Calculated properties

Compound	Symmetry	Theory	Result
La₂Ir₃CuSb₄	P4̄m2, No. 115	DFT (r2SCAN)	ħω_p (intraband, unscreened) 3.85 eV; smallest principal value of unscreened ħω_p 2.41 eV; ħω of the lowest plasmon 15.43 eV; fraction of incident sunlight absorbed by an opaque specimen 49 %; light transmittance τv of a 10 nm layer 36 %; width of the energy range where the principal components of Re ε differ in sign 0.00 eV
Cs₂Ac₂NpS₆	C2/m, No. 12	hybrid DFT (HSE06)	theoretical Eg 2.8 eV
MgZr₂F₁₀	C2/c, No. 15	DFT (r2SCAN)	mass density 3.82 g/cc
Tl₂MoCl₆	I4/mmm, No. 139	r²SCAN+U+rVV10	largest sphere-integrated spin magnetic moment 1.42 Bohr magnetons
Ru2Zn2P	P4/mbm	DFT (r2SCAN)	E_f -0.3 eV per atom
ZnPtSbO₆	P3̄1c, No. 163	DFT (r2SCAN)	mean atoms-in-molecules (AIM) basin volume for Zn 9.2 Å^3; mean atoms-in-molecules (AIM) basin volume for Pt 11.8 Å^3; mean atoms-in-molecules (AIM) basin volume for Sb 9.2 Å^3; mean atoms-in-molecules (AIM) basin volume for O 11.9 Å^3
Y4Rh3Ge	Pmm2	DFT (r2SCAN)	resistivity–mean free path product along the worst axis 70.6 ×10⁻¹⁶ Ω m²
BaPt₂Sb₂	C2/m, No. 12	r²SCAN+rVV10	R(450 nm) 36 %; R(550 nm) 43 %; R(633 nm) 47 %; R(650 nm) 48 %
V₄Mo₂Ge₃C₃	C2/c, No. 15	DFT (r2SCAN)	mean atoms-in-molecules (AIM) basin volume for V 8.9 Å^3; mean atoms-in-molecules (AIM) basin volume for Mo 13.1 Å^3; mean atoms-in-molecules (AIM) basin volume for Ge 17.9 Å^3; mean atoms-in-molecules (AIM) basin volume for C 10.4 Å^3
CaIn₂Ga	P4/mmm, No. 123	DFT (r2SCAN)	occupation n_5s per In atom 1.3; barycentre of the filled part of the In 5s band referenced to the Fermi energy -5.18 eV; occupation n_5p per In atom 2.1; barycentre of the filled part of the In 5p band referenced to the Fermi energy -2.86 eV; occupation n_4s per Ga atom 1.4; barycentre of the filled part of the Ga 4s band referenced to the Fermi energy -5.52 eV
NaLuZn₂F₈	I422, No. 97	DFT (r2SCAN)	E_f -3.2 eV per atom
CsTl2F3	Pmc21	r²SCAN+rVV10 shifted to the HSE06 gap	direct absorption onset at α = 1 μm⁻¹ 4.03 eV; theoretical energy difference ΔE (absorption onset minus band gap) 0.80 eV; direct absorption onset at α = 10 μm⁻¹ 4.19 eV; 589 nm absorption coefficient due to k-conserving transitions 0.00 per μm; limiting efficiency of a 0.5-micrometre-thick solar cell based on the direct absorption spectrum 0.1 %
HfRu3B	Pm-3m	DFT (r2SCAN)	D(EF) with spin-orbit interaction 0.41 per eV per atom; cohesive energy including spin-orbit coupling 6.62 eV per atom
LaNiSiH	P4/nmm, No. 129	DFT (r2SCAN)	imaginary part of the interband dielectric function at 0.5 eV 17; imaginary part of the interband dielectric function at 0.75 eV 26; imaginary part of the interband dielectric function at 1 eV 12; imaginary part of the interband dielectric function at 1.25 eV 6.2; imaginary part of the interband dielectric function at 1.5 eV 5.5; imaginary part of the interband dielectric function at 2 eV 17
TiGeTe₄	Cmc2₁, No. 36	r²SCAN+rVV10 shifted to the HSE06 gap	refractive index along the a axis at 589 nm 4.14; refractive index nb at 589 nm 3.86; RI at 589 nm (along c) 5.05
Sr₂NiIrGe₂	Ibam, No. 72	r²SCAN+rVV10	density of states at the Fermi level 0.44 per eV per atom